Crystal & Symmetry & Method & Electronic density of states near the Fermi level (within about 0.2 eV) [states/eV per atom] \\
\hline
tetragonal Cs$_{2}$NbF$_{4}$ & I4/mmm & HSE & 0.671 \\